Relaxed structures from a DFT study of SiH3N(CH3)2 adsorbed on Ni/Si-terminated NiSi(111) precovered with 6.9 Cl per nm²

They can include metastable forms and reference structures, such as a clean host or a free molecule. Learned potentials proposed many of the starting structures, and made any amorphous part.

A slab (C2Cl8H9NNi42Si49), relaxed in rev-vdW-DF2 with the first 51 atoms held:
111
Lattice="12.2077 0 0 -3.6401 9.4845 0 0 0 27.5" pbc="T T F"
Si 10.925 0.632 6
Si 5.643 3.794 6
Si 0.36 6.955 6
Ni 10.224 2.833 6.214
Ni 4.942 5.995 6.214
Ni -0.341 9.156 6.214
Si 5.426 0.475 6.349
Si 0.144 3.637 6.349
Si 7.069 6.798 6.349
Si 1.746 1.488 6.425
Si 8.671 4.65 6.425
Si 3.389 7.811 6.425
Ni 3.874 2.291 6.56
Ni -1.409 5.453 6.56
Ni 5.516 8.614 6.56
Si 8.455 1.331 6.774
Si 3.172 4.492 6.774
Si -2.11 7.654 6.774
Ni 6.365 2.25 7.511
Ni 1.083 5.412 7.511
Ni 8.008 8.573 7.511
Ni -0.119 1.743 7.78
Ni 6.806 4.905 7.78
Ni 1.523 8.066 7.78
Si 9.998 2.662 8.517
Si 4.716 5.824 8.517
Si -0.567 8.985 8.517
Ni 2.372 1.702 8.731
Ni 9.297 4.863 8.731
Ni 4.015 8.025 8.731
Si 6.102 0.357 8.942
Si 4.499 2.505 8.866
Si 0.82 3.518 8.942
Si -0.783 5.667 8.866
Si 7.745 6.68 8.942
Si 6.142 8.828 8.866
Ni 8.229 1.16 9.077
Ni 2.947 4.321 9.077
Ni -2.336 7.483 9.077
Si 0.603 0.2 9.291
Si 7.528 3.361 9.291
Si 2.246 6.522 9.291
Ni 10.721 1.119 10.028
Ni 5.438 4.28 10.028
Ni 0.156 7.441 10.028
Ni 4.236 0.612 10.296
Ni -1.046 3.773 10.296
Ni 5.879 6.934 10.296
Si 2.147 1.531 11.033
Si 9.072 4.692 11.033
Si 3.789 7.854 11.033
Ni 1.436 3.749 11.201
Ni 8.375 6.933 11.215
Ni 6.696 0.582 11.288
Si 8.846 1.393 11.414
Si 5.155 2.396 11.396
Si 3.576 4.528 11.412
Si -0.133 5.557 11.432
Si -1.699 7.717 11.423
Si 6.794 8.727 11.4
Ni 2.03 6.309 11.508
Ni 0.388 0.042 11.563
Ni 7.315 3.213 11.582
Si -0.316 2.243 11.767
Si 6.639 5.415 11.754
Si 1.294 8.528 11.846
Ni 4.463 6.259 12.703
Ni 3.279 2.638 12.826
Ni 9.692 3.115 12.778
Ni 4.943 8.956 12.843
Ni -0.866 9.434 12.79
Ni -1.984 5.796 12.851
Si 1.279 3.517 13.549
Si 6.565 0.285 13.646
Ni 5.751 2.468 13.563
Ni 0.5 5.709 13.605
Si 8.228 6.677 13.557
Ni 7.385 8.837 13.573
Si 2.544 6.596 13.78
Ni -0.513 1.916 13.916
Ni 6.464 5.046 13.904
Si 0.871 0.07 13.989
Si 7.805 3.145 14.016
Si 4.297 4.274 14.072
Ni 1.116 8.297 14.111
Si 9.527 1.11 14.163
Si -1.042 7.429 14.169
Si 4.135 1.066 14.306
Si -1.07 4.175 14.28
Si 5.847 7.301 14.253
H 0.949 8.211 15.737
Cl 0.546 1.133 15.903
Cl 7.546 4.255 15.908
Cl 3.736 4.473 16.095
Cl 9.14 1.177 16.244
Cl -1.693 7.506 16.2
Cl 5.608 7.338 16.322
Cl 3.796 1.287 16.357
Cl -1.22 4.211 16.36
H 2.621 6.771 16.695
H 2.913 9.28 16.818
Si 2.017 8.103 16.916
H 0.787 6.021 18.264
N 1.229 8.08 18.432
H 5.19 0.631 18.873
C 0.537 6.884 18.897
H -0.56 7.015 18.875
H 3.518 0.07 19.161
C 0.945 9.269 19.22
H 0.837 6.656 19.935
H 1.188 9.077 20.28

A slab (C2Cl8H9NNi42Si49), relaxed in rev-vdW-DF2 with the first 51 atoms held:
111
Lattice="12.2077 0 0 -3.6401 9.4845 0 0 0 27.5" pbc="T T F"
Si 10.925 0.632 6
Si 5.643 3.794 6
Si 0.36 6.955 6
Ni 10.224 2.833 6.214
Ni 4.942 5.995 6.214
Ni -0.341 9.156 6.214
Si 5.426 0.475 6.349
Si 0.144 3.637 6.349
Si 7.069 6.798 6.349
Si 1.746 1.488 6.425
Si 8.671 4.65 6.425
Si 3.389 7.811 6.425
Ni 3.874 2.291 6.56
Ni -1.409 5.453 6.56
Ni 5.516 8.614 6.56
Si 8.455 1.331 6.774
Si 3.172 4.492 6.774
Si -2.11 7.654 6.774
Ni 6.365 2.25 7.511
Ni 1.083 5.412 7.511
Ni 8.008 8.573 7.511
Ni -0.119 1.743 7.78
Ni 6.806 4.905 7.78
Ni 1.523 8.066 7.78
Si 9.998 2.662 8.517
Si 4.716 5.824 8.517
Si -0.567 8.985 8.517
Ni 2.372 1.702 8.731
Ni 9.297 4.863 8.731
Ni 4.015 8.025 8.731
Si 6.102 0.357 8.942
Si 4.499 2.505 8.866
Si 0.82 3.518 8.942
Si -0.783 5.667 8.866
Si 7.745 6.68 8.942
Si 6.142 8.828 8.866
Ni 8.229 1.16 9.077
Ni 2.947 4.321 9.077
Ni -2.336 7.483 9.077
Si 0.603 0.2 9.291
Si 7.528 3.361 9.291
Si 2.246 6.522 9.291
Ni 10.721 1.119 10.028
Ni 5.438 4.28 10.028
Ni 0.156 7.441 10.028
Ni 4.236 0.612 10.296
Ni -1.046 3.773 10.296
Ni 5.879 6.934 10.296
Si 2.147 1.531 11.033
Si 9.072 4.692 11.033
Si 3.789 7.854 11.033
Ni 1.441 3.753 11.203
Ni 8.384 6.926 11.204
Ni 6.673 0.569 11.29
Si 8.822 1.352 11.419
Si 5.166 2.392 11.361
Si 3.558 4.529 11.404
Si -1.691 7.697 11.403
Si 6.791 8.713 11.415
Si -0.076 5.554 11.502
Ni 0.381 0.027 11.572
Ni 7.317 3.204 11.611
Si -0.317 2.232 11.743
Si 6.681 5.407 11.716
Ni 2.067 6.356 11.674
Si 1.224 8.551 11.814
Ni 9.738 3.138 12.636
Ni 4.559 6.205 12.646
Ni 3.309 2.591 12.806
Ni -0.901 9.43 12.78
Ni -1.939 5.755 12.866
Ni 4.857 8.832 12.908
Ni 5.78 2.36 13.519
Si 1.256 3.351 13.491
Si 8.297 6.693 13.544
Si 3.01 7.458 13.64
Ni 7.334 8.827 13.599
Ni 0.527 5.634 13.815
Ni -0.544 1.871 13.903
Si 4.418 4.213 13.948
Ni 6.59 4.953 13.866
Si 0.837 0.033 14.003
Si 9.496 1.154 13.952
Si 7.874 2.966 14.034
Ni 0.931 8.252 14.055
Si 6.805 0.444 14.198
Si -1.233 7.436 14.199
Si 4.123 1.031 14.309
Si -1.132 4.105 14.264
Si 5.978 7.169 14.274
H 1.359 5.183 15.072
H 3.1 6.875 15.248
Si 1.486 6.742 15.644
H 1.121 8.349 15.639
Cl 7.525 4.058 15.909
Cl 0.479 1.012 15.958
Cl 3.875 4.472 15.966
Cl 7.115 0.301 16.317
Cl 3.728 1.255 16.348
Cl -1.422 4.015 16.333
Cl 5.781 7.293 16.342
Cl -1.728 7.414 16.277
H 1.341 4.377 17.214
N 1.328 6.496 17.312
H 1.194 8.564 17.752
C 1.369 5.186 17.953
C 1.26 7.598 18.267
H 0.493 5.076 18.613
H 2.285 5.075 18.56
H 0.366 7.481 18.902
H 2.155 7.609 18.914

A slab (C2Cl8H9NNi42Si49), relaxed in rev-vdW-DF2 with the first 51 atoms held:
111
Lattice="12.2077 0 0 -3.6401 9.4845 0 0 0 27.5" pbc="T T F"
Si 10.925 0.632 6
Si 5.643 3.794 6
Si 0.36 6.955 6
Ni 10.224 2.833 6.214
Ni 4.942 5.995 6.214
Ni -0.341 9.156 6.214
Si 5.426 0.475 6.349
Si 0.144 3.637 6.349
Si 7.069 6.798 6.349
Si 1.746 1.488 6.425
Si 8.671 4.65 6.425
Si 3.389 7.811 6.425
Ni 3.874 2.291 6.56
Ni -1.409 5.453 6.56
Ni 5.516 8.614 6.56
Si 8.455 1.331 6.774
Si 3.172 4.492 6.774
Si -2.11 7.654 6.774
Ni 6.365 2.25 7.511
Ni 1.083 5.412 7.511
Ni 8.008 8.573 7.511
Ni -0.119 1.743 7.78
Ni 6.806 4.905 7.78
Ni 1.523 8.066 7.78
Si 9.998 2.662 8.517
Si 4.716 5.824 8.517
Si -0.567 8.985 8.517
Ni 2.372 1.702 8.731
Ni 9.297 4.863 8.731
Ni 4.015 8.025 8.731
Si 6.102 0.357 8.942
Si 4.499 2.505 8.866
Si 0.82 3.518 8.942
Si -0.783 5.667 8.866
Si 7.745 6.68 8.942
Si 6.142 8.828 8.866
Ni 8.229 1.16 9.077
Ni 2.947 4.321 9.077
Ni -2.336 7.483 9.077
Si 0.603 0.2 9.291
Si 7.528 3.361 9.291
Si 2.246 6.522 9.291
Ni 10.721 1.119 10.028
Ni 5.438 4.28 10.028
Ni 0.156 7.441 10.028
Ni 4.236 0.612 10.296
Ni -1.046 3.773 10.296
Ni 5.879 6.934 10.296
Si 2.147 1.531 11.033
Si 9.072 4.692 11.033
Si 3.789 7.854 11.033
Ni 1.436 3.755 11.185
Ni 8.375 6.938 11.22
Ni 6.694 0.575 11.277
Si 8.837 1.379 11.412
Si 5.145 2.402 11.376
Si 3.553 4.543 11.387
Si -1.697 7.708 11.405
Si 6.776 8.724 11.409
Si -0.084 5.557 11.52
Ni 0.375 0.04 11.573
Ni 7.307 3.2 11.589
Si 6.682 5.407 11.727
Ni 2.058 6.367 11.673
Si -0.33 2.241 11.76
Si 1.231 8.562 11.798
Ni 4.552 6.223 12.635
Ni 9.69 3.109 12.744
Ni 3.274 2.634 12.812
Ni -0.898 9.451 12.784
Ni -1.947 5.78 12.884
Ni 4.886 8.865 12.938
Si 1.232 3.425 13.478
Si 6.554 0.396 13.605
Ni 5.725 2.482 13.558
Si 8.269 6.675 13.556
Ni 7.349 8.828 13.578
Si 3.011 7.366 13.694
Ni 0.527 5.707 13.85
Ni -0.549 1.9 13.915
Ni 6.509 5.009 13.887
Si 0.833 0.057 13.993
Si 7.814 3.08 14.017
Si 4.326 4.281 13.979
Ni 0.995 8.339 14.049
Si 9.498 1.103 14.203
Si -1.202 7.486 14.185
Si 4.079 1.102 14.318
Si -1.143 4.139 14.29
Si 5.953 7.222 14.294
H 1.175 5.263 15.222
H 3.118 6.909 15.269
H 1.196 8.45 15.635
Si 1.448 6.827 15.672
Cl 0.541 1.128 15.916
Cl 7.464 4.163 15.921
Cl 3.73 4.498 15.99
Cl 9.078 1.089 16.284
Cl -1.654 7.515 16.28
Cl 3.842 1.288 16.389
Cl -1.412 4.142 16.359
Cl 5.642 7.269 16.356
H 1.172 4.593 17.401
N 1.479 6.689 17.358
H 1.841 8.759 17.637
C 1.367 5.429 18.084
C 1.756 7.834 18.221
H 2.296 5.218 18.641
H 0.531 5.489 18.801
H 2.701 7.682 18.77
H 0.939 7.962 18.952

A slab (C2Cl8H9NNi42Si49), relaxed in rev-vdW-DF2 with the first 51 atoms held:
111
Lattice="12.2077 0 0 -3.6401 9.4845 0 0 0 27.5" pbc="T T F"
Si 10.925 0.632 6
Si 5.643 3.794 6
Si 0.36 6.955 6
Ni 10.224 2.833 6.214
Ni 4.942 5.995 6.214
Ni -0.341 9.156 6.214
Si 5.426 0.475 6.349
Si 0.144 3.637 6.349
Si 7.069 6.798 6.349
Si 1.746 1.488 6.425
Si 8.671 4.65 6.425
Si 3.389 7.811 6.425
Ni 3.874 2.291 6.56
Ni -1.409 5.453 6.56
Ni 5.516 8.614 6.56
Si 8.455 1.331 6.774
Si 3.172 4.492 6.774
Si -2.11 7.654 6.774
Ni 6.365 2.25 7.511
Ni 1.083 5.412 7.511
Ni 8.008 8.573 7.511
Ni -0.119 1.743 7.78
Ni 6.806 4.905 7.78
Ni 1.523 8.066 7.78
Si 9.998 2.662 8.517
Si 4.716 5.824 8.517
Si -0.567 8.985 8.517
Ni 2.372 1.702 8.731
Ni 9.297 4.863 8.731
Ni 4.015 8.025 8.731
Si 6.102 0.357 8.942
Si 4.499 2.505 8.866
Si 0.82 3.518 8.942
Si -0.783 5.667 8.866
Si 7.745 6.68 8.942
Si 6.142 8.828 8.866
Ni 8.229 1.16 9.077
Ni 2.947 4.321 9.077
Ni -2.336 7.483 9.077
Si 0.603 0.2 9.291
Si 7.528 3.361 9.291
Si 2.246 6.522 9.291
Ni 10.721 1.119 10.028
Ni 5.438 4.28 10.028
Ni 0.156 7.441 10.028
Ni 4.236 0.612 10.296
Ni -1.046 3.773 10.296
Ni 5.879 6.934 10.296
Si 2.147 1.531 11.033
Si 9.072 4.692 11.033
Si 3.789 7.854 11.033
Ni 1.436 3.749 11.197
Ni 8.377 6.935 11.213
Ni 6.694 0.579 11.289
Si 8.845 1.394 11.413
Si 5.157 2.394 11.398
Si 3.574 4.524 11.411
Si -0.13 5.557 11.432
Si -1.694 7.72 11.431
Si 6.797 8.728 11.399
Ni 2.029 6.31 11.51
Ni 0.394 0.036 11.557
Ni 7.316 3.207 11.571
Si -0.312 2.24 11.767
Si 6.644 5.414 11.754
Si 1.294 8.53 11.867
Ni 4.46 6.265 12.689
Ni 3.281 2.631 12.827
Ni 9.686 3.118 12.783
Ni -1.984 5.793 12.844
Ni 4.944 8.962 12.834
Ni -0.856 9.43 12.821
Si 1.272 3.506 13.543
Si 8.215 6.664 13.549
Ni 5.76 2.485 13.566
Ni 0.51 5.706 13.608
Ni 7.398 8.839 13.573
Si 6.568 0.289 13.654
Si 2.55 6.631 13.768
Ni -0.521 1.927 13.917
Ni 6.439 5.065 13.908
Si 0.875 0.117 13.993
Si 7.805 3.206 14.011
Si 9.534 1.108 14.148
Si 4.285 4.283 14.057
Si -1.024 7.42 14.148
Si 5.837 7.319 14.24
Ni 1.127 8.296 14.156
Si 4.161 1.077 14.326
Si -1.076 4.185 14.283
Cl 0.576 1.165 15.918
Cl 7.514 4.287 15.924
H 1.383 8.146 15.9
Cl 3.59 4.594 16.039
Cl -1.764 7.505 16.147
Cl 9.081 1.199 16.216
Cl 5.549 7.375 16.298
Cl 3.9 1.374 16.371
Cl -1.268 4.204 16.355
H 0.855 6.179 17.288
Si 1.208 7.615 17.397
H 0.173 8.533 17.929
H 6.206 0.379 18.258
N 2.621 7.753 18.345
H 4.199 9.165 18.371
H 2.875 5.68 18.626
H 4.396 6.611 18.604
C 3.156 9.056 18.714
C 3.34 6.628 18.922
H 3.139 9.188 19.811
H 3.319 6.695 20.026

A slab (C2Cl8H9NNi42Si49), relaxed in rev-vdW-DF2 with the first 51 atoms held:
111
Lattice="12.2077 0 0 -3.6401 9.4845 0 0 0 27.5" pbc="T T F"
Si 10.925 0.632 6
Si 5.643 3.794 6
Si 0.36 6.955 6
Ni 10.224 2.833 6.214
Ni 4.942 5.995 6.214
Ni -0.341 9.156 6.214
Si 5.426 0.475 6.349
Si 0.144 3.637 6.349
Si 7.069 6.798 6.349
Si 1.746 1.488 6.425
Si 8.671 4.65 6.425
Si 3.389 7.811 6.425
Ni 3.874 2.291 6.56
Ni -1.409 5.453 6.56
Ni 5.516 8.614 6.56
Si 8.455 1.331 6.774
Si 3.172 4.492 6.774
Si -2.11 7.654 6.774
Ni 6.365 2.25 7.511
Ni 1.083 5.412 7.511
Ni 8.008 8.573 7.511
Ni -0.119 1.743 7.78
Ni 6.806 4.905 7.78
Ni 1.523 8.066 7.78
Si 9.998 2.662 8.517
Si 4.716 5.824 8.517
Si -0.567 8.985 8.517
Ni 2.372 1.702 8.731
Ni 9.297 4.863 8.731
Ni 4.015 8.025 8.731
Si 6.102 0.357 8.942
Si 4.499 2.505 8.866
Si 0.82 3.518 8.942
Si -0.783 5.667 8.866
Si 7.745 6.68 8.942
Si 6.142 8.828 8.866
Ni 8.229 1.16 9.077
Ni 2.947 4.321 9.077
Ni -2.336 7.483 9.077
Si 0.603 0.2 9.291
Si 7.528 3.361 9.291
Si 2.246 6.522 9.291
Ni 10.721 1.119 10.028
Ni 5.438 4.28 10.028
Ni 0.156 7.441 10.028
Ni 4.236 0.612 10.296
Ni -1.046 3.773 10.296
Ni 5.879 6.934 10.296
Si 2.147 1.531 11.033
Si 9.072 4.692 11.033
Si 3.789 7.854 11.033
Ni 1.438 3.746 11.191
Ni 8.369 6.93 11.227
Ni 6.702 0.589 11.277
Si 8.848 1.39 11.415
Si 5.156 2.399 11.392
Si 3.571 4.53 11.416
Si -1.703 7.705 11.42
Si 6.796 8.729 11.4
Si -0.123 5.555 11.458
Ni 2.034 6.325 11.539
Ni 0.389 0.05 11.581
Ni 7.319 3.211 11.576
Si -0.318 2.248 11.767
Si 6.627 5.409 11.758
Si 1.31 8.536 11.781
Ni 4.444 6.253 12.722
Ni 3.284 2.624 12.829
Ni 9.697 3.108 12.777
Ni 4.942 8.95 12.833
Ni -0.872 9.435 12.757
Ni -1.987 5.79 12.864
Ni 5.768 2.457 13.549
Si 1.286 3.526 13.539
Si 6.555 0.242 13.641
Ni 0.499 5.717 13.648
Si 8.222 6.67 13.57
Ni 7.373 8.821 13.58
Ni -0.49 1.888 13.91
Ni 6.457 5.045 13.91
Si 2.551 6.608 13.868
Si 7.813 3.154 14.015
Ni 1.086 8.257 13.959
Si -2.765 9.472 13.997
Si 4.3 4.249 14.075
Si 9.539 1.097 14.162
Si -1.058 7.425 14.2
Si 4.181 1.016 14.27
Si -1.069 4.155 14.278
Si 5.821 7.298 14.262
Cl 0.646 1.135 15.869
Cl 7.521 4.252 15.911
Cl 3.718 4.405 16.089
Cl 9.098 1.148 16.228
Cl 4.016 1.046 16.341
Cl -1.285 4.146 16.344
Cl 5.511 7.315 16.312
Cl -1.524 7.505 16.265
H 2.187 7.958 16.748
H 1.155 5.753 16.962
C 2.299 7.981 17.855
C 1.323 5.776 18.055
H 3.177 8.597 18.093
H 1.394 8.482 18.25
H 1.511 4.746 18.39
N 2.444 6.638 18.37
H 0.381 6.131 18.518
H 3.926 4.766 19.427
H 4.808 7.072 19.374
Si 3.608 6.215 19.583
H 3.119 6.428 20.985
